antifluorite rubidium monoxide
functional: LDA
mean electron mass: 0.33 electron masses

HfTiCl8 (P2)
functional: r2SCAN
remark: doubtful
mean electron mass: 5.23 electron masses

KNaNbO₆Sb (F4̄3m, no. 216), biaxially strained by -1.5% in the (110) plane
functional: PBE
remark: doubtful
mean electron mass: 0.35 electron masses

magnesium zinc telluride MgZnTe₂ (Cm, no. 8)
functional: r2SCAN
mean electron mass: 0.17 electron masses